tetragonal CeMgSn (I4/mmm) was studied in PET-OMat-S (machine-learned potential), where its wavenumber of the lowest-lying optical phonon at the Brillouin zone centre (negative if imaginary) equals 53.76 cm^-1. Within DFT (r2SCAN), cubic tungsten triselenide (WSe$_{3}$) (Pm-3m) (+0.8% biaxial strain in the (001) plane) (remark: doubtful) is found to have a wavenumber of the lowest-lying optical phonon at the Brillouin zone centre (negative if imaginary) of -82.12 cm^-1. CrB-type CaSi (Cmcm) (-3% uniaxial strain along [100]) was studied in hybrid DFT (HSE06), where its wavenumber of the lowest-lying optical phonon at the Brillouin zone centre (negative if imaginary) equals 155.3 cm^-1. Within DFT (PBEsol), cubic In$_{4}$P$_{3}$Sb (P-43m) is found to have a wavenumber of the lowest-lying optical phonon at the Brillouin zone centre (negative if imaginary) of 52.08 cm^-1, a κ$_{l}$,avg (300 K) of 16.62 W m⁻¹ K⁻¹ and an orientation-averaged phonon thermal conductivity at 300 K for isotopically pure material of 16.70 W m⁻¹ K⁻¹. Within DFT (PBEsol), triclinic BiBr$_{2}$I$_{4}$Li$_{2}$Tl (P1) is found to have a wavenumber of the lowest-lying optical phonon at the Brillouin zone centre (negative if imaginary) of 29.73 cm^-1, an orientationally averaged electronic relative permittivity ε$_{r}$,∞ of 5.048 and a static refractive index n(0) averaged over directions of 2.247. Within r2SCAN+D3(BJ)-ATM, BaMgO2 (P3121) is found to have a wavenumber of the lowest-lying optical phonon at the Brillouin zone centre (negative if imaginary) of 86.38 cm^-1, an orientationally averaged electronic relative permittivity ε$_{r}$,∞ of 3.407, a static refractive index n(0) averaged over directions of 1.846 and a birefringence Δn (n$_{e}$ − n$_{o}$) of 0.021. Within vdW-DF2, zircon-type scandium vanadate (at 8 GPa) is found to have a wavenumber of the lowest-lying optical phonon at the Brillouin zone centre (negative if imaginary) of 61.41 cm^-1. orthorhombic MoTa$_{8}$W$_{3}$ (Immm) (at 16 GPa) was studied in hybrid DFT (HSE06), where its wavenumber of the lowest-lying optical phonon at the Brillouin zone centre (negative if imaginary) equals 110.5 cm^-1. tetragonal AgCaCsH$_{4}$ (I4mm) was studied in PET-OMAD-S+D3(BJ) (machine-learned potential) (remark: doubtful: it relaxed to a cell whose proportions differ from the given one's by over 8%), where its wavenumber of the lowest-lying optical phonon at the Brillouin zone centre (negative if imaginary) equals -631.3 cm^-1. orthorhombic CoO$_{3}$V (Cmcm) was studied in hybrid DFT (HSE06), where its wavenumber of the lowest-lying optical phonon at the Brillouin zone centre (negative if imaginary) equals 80.40 cm^-1. rhombohedral CGaW$_{2}$ (R3m) (on the lattice of V2GaC) was studied in DFT (PBEsol), where its wavenumber of the lowest-lying optical phonon at the Brillouin zone centre (negative if imaginary) equals 124.5 cm^-1. orthorhombic carbon dioxide (CO$_{2}$) (Pnma) was studied in r2SCAN+D3(BJ) (remark: doubtful), where its wavenumber of the lowest-lying optical phonon at the Brillouin zone centre (negative if imaginary) equals 44.61 cm^-1. orthorhombic Au$_{2}$BrCs$_{3}$ (Immm) was studied in DFT (PBEsol), where its wavenumber of the lowest-lying optical phonon at the Brillouin zone centre (negative if imaginary) equals 24.98 cm^-1, its orientationally averaged electronic relative permittivity ε$_{r}$,∞ equals 3.509 and its static refractive index n(0) averaged over directions equals 1.873. Within r2SCAN+D3(BJ), orthorhombic AtCl$_{3}$ (Cmc2$_{1}$) (+5.4% shear strain between [100] and [001]) is found to have a wavenumber of the lowest-lying optical phonon at the Brillouin zone centre (negative if imaginary) of 27.69 cm^-1. Within SevenNet-0+D3(BJ) (machine-learned potential), monoclinic Ga$_{2}$In$_{2}$Se$_{3}$Te (Cm) (+1% biaxial strain in the (100) plane) is found to have a wavenumber of the lowest-lying optical phonon at the Brillouin zone centre (negative if imaginary) of 26.68 cm^-1. perovskite gadolinium scandate was studied in MACE-MPA-0 (machine-learned potential), where its wavenumber of the lowest-lying optical phonon at the Brillouin zone centre (negative if imaginary) equals 77.60 cm^-1. Within hybrid DFT (HSE06), V2TiSiC4 (P3m1) (+2.25% uniaxial strain along [0001]) is found to have a wavenumber of the lowest-lying optical phonon at the Brillouin zone centre (negative if imaginary) of 103.8 cm^-1. Within CHGNet 0.3.0+D3(BJ) (machine-learned potential), monoclinic Br$_{2}$ClHRb$_{4}$ (P2/m) (-3% uniaxial strain along [001], other dimensions held) is found to have a wavenumber of the lowest-lying optical phonon at the Brillouin zone centre (negative if imaginary) of 19.97 cm^-1. monoclinic Al$_{8}$P$_{5}$Sb$_{3}$ (Pm) was studied in DFT (r2SCAN), where its wavenumber of the lowest-lying optical phonon at the Brillouin zone centre (negative if imaginary) equals 48.92 cm^-1. Within PET-OMat-S (machine-learned potential), monoclinic Bi$_{3}$Cd$_{3}$Ga$_{3}$S$_{2}$Se (Cm) is found to have a wavenumber of the lowest-lying optical phonon at the Brillouin zone centre (negative if imaginary) of 33.12 cm^-1. Within DFT (LDA), antiperovskite OSnSr$_{3}$ (Pm-3m) (-1.2% biaxial strain in the (001) plane) is found to have a wavenumber of the lowest-lying optical phonon at the Brillouin zone centre (negative if imaginary) of 83.63 cm^-1. Within hybrid DFT (HSE06), fluorite-type iron disilicide (+1% biaxial strain in the (111) plane, other dimensions held) is found to have a wavenumber of the lowest-lying optical phonon at the Brillouin zone centre (negative if imaginary) of 258.0 cm^-1. cubic SnZn$_{2}$ (Fm-3m) was studied in DFT (LDA), where its wavenumber of the lowest-lying optical phonon at the Brillouin zone centre (negative if imaginary) equals 112.1 cm^-1. trigonal CdSSe$_{3}$Zn$_{3}$ (P3m1) was studied in DFT (r2SCAN), where its wavenumber of the lowest-lying optical phonon at the Brillouin zone centre (negative if imaginary) equals 33.78 cm^-1, its orientationally averaged electronic relative permittivity ε$_{r}$,∞ equals 6.162 and its static refractive index n(0) averaged over directions equals 2.482. Within CHGNet 0.3.0 (machine-learned potential), Si3C (Imm2) is found to have a wavenumber of the lowest-lying optical phonon at the Brillouin zone centre (negative if imaginary) of 81.62 cm^-1. Within hybrid DFT (HSE06), tetragonal AsSSc (P4/nmm) (remark: doubtful) is found to have a wavenumber of the lowest-lying optical phonon at the Brillouin zone centre (negative if imaginary) of -314.7 cm^-1. hexagonal AgZn$_{6}$Zr$_{2}$ (P6/mmm) was studied in DFT (PBEsol), where its wavenumber of the lowest-lying optical phonon at the Brillouin zone centre (negative if imaginary) equals 85.52 cm^-1, its 300 K lattice-scattering resistivity in the basal plane equals 48.24 μΩ cm, its ρ$_{c}$ (phonon-limited, 300 K) equals 15.92 μΩ cm, its e-ph coupling constant equals 0.466 and its mean free path l$_{e}$ of conduction electrons at 300 K equals 5.079 nm. monoclinic Al$_{2}$In$_{3}$N$_{8}$Sc$_{3}$ (P2/m) (-3% uniaxial strain along [010], other dimensions held) was studied in DFT (r2SCAN), where its wavenumber of the lowest-lying optical phonon at the Brillouin zone centre (negative if imaginary) equals 126.7 cm^-1, its orientationally averaged electronic relative permittivity ε$_{r}$,∞ equals 7.421 and its static refractive index n(0) averaged over directions equals 2.724. Within WC, cubic AuGaMgY (F-43m) is found to have a wavenumber of the lowest-lying optical phonon at the Brillouin zone centre (negative if imaginary) of 88.30 cm^-1. Within DFT (PBEsol), tetragonal AgMn$_{2}$Ni$_{3}$ (P4/mmm) is found to have a wavenumber of the lowest-lying optical phonon at the Brillouin zone centre (negative if imaginary) of 119.2 cm^-1. AgCuAl2S4 (I-4) was studied in DFT (PBEsol), where its wavenumber of the lowest-lying optical phonon at the Brillouin zone centre (negative if imaginary) equals 54.17 cm^-1, its orientationally averaged electronic relative permittivity ε$_{r}$,∞ equals 6.608, its 300 K lattice thermal conductivity (LTC) transverse to the c axis equals 2.785 W m⁻¹ K⁻¹ and its static refractive index n(0) averaged over directions equals 2.571. orthorhombic MnNi$_{5}$ (Cmmm) was studied in DFT (PBEsol), where its wavenumber of the lowest-lying optical phonon at the Brillouin zone centre (negative if imaginary) equals 192.3 cm^-1.